Computed values

Y4As3N (Pm-3m, cubic) was studied in PET-OMat-S (machine-learned potential), where its formation energy from the elements equals -1.32 eV atom⁻¹.
Ta4SiC2Sb (P-6m2) was studied in rSCAN (remark: doubtful: it includes the strain energy of another functional's geometry), where its formation energy from the elements equals -0.49 eV atom⁻¹.
VNbCuO6 (P1, triclinic) was studied in DFT (PBEsol), where its formation energy from the elements equals -2.04 eV atom⁻¹.
Within RPA@r2SCAN, RuV3 (Immm, orthorhombic) is found to have a formation energy from the elements of -0.30 eV atom⁻¹.
SnAl2Rh2 (P-3m1, trigonal) was studied in HSE06 hybrid DFT, where its formation energy from the elements equals -0.83 eV atom⁻¹.
Within SCAN+rVV10, SnInAgTe2Se2 (P1, triclinic) is found to have a formation energy from the elements of -0.30 eV atom⁻¹.
PbZnAuCuSe4 (I-4, tetragonal) was studied in DFT-LDA (remark: doubtful: it includes the strain energy of another functional's geometry), where its formation energy from the elements equals -0.20 eV atom⁻¹.
CuRhAs (F-43m, cubic) was studied in HSE06 hybrid DFT (remark: doubtful: it includes the strain energy of another functional's geometry), where its formation energy from the elements equals -0.22 eV atom⁻¹.
Within SevenNet-l3i5+D3(BJ) (machine-learned potential), Sn2OFBr (Cmme, orthorhombic) is found to have a formation energy from the elements of -1.58 eV atom⁻¹.
Within PET-MAD-S 1.6 (machine-learned potential), Ir2Ru4WTa (C2/m, monoclinic) is found to have a formation energy from the elements of -0.28 eV atom⁻¹.
Within rVV10, ordered InSe0.25S0.75 (Pm, monoclinic) is found to have a formation energy from the elements of -0.58 eV atom⁻¹.
ordered IrAsTe0.25Se0.75 (R3, rhombohedral) was studied in vdW-DF3-opt1 (remark: doubtful: it includes the strain energy of another functional's geometry), where its formation energy from the elements equals -0.45 eV atom⁻¹.
InCaSeS (R3m, rhombohedral) was studied in PET-MAD-S 1.6 (machine-learned potential), where its formation energy from the elements equals -1.35 eV atom⁻¹.
Within DFT-LDA, InYF6 (Fm-3m, cubic) is found to have a formation energy from the elements of -3.48 eV atom⁻¹.
Within vdW-DF-C09, SnZn2AuLa (I4mm, tetragonal) is found to have a formation energy from the elements of -0.48 eV atom⁻¹.
Within MS2, InPO2S2 (P1, triclinic) (remark: doubtful: it includes the strain energy of another functional's geometry) is found to have a formation energy from the elements of -1.21 eV atom⁻¹.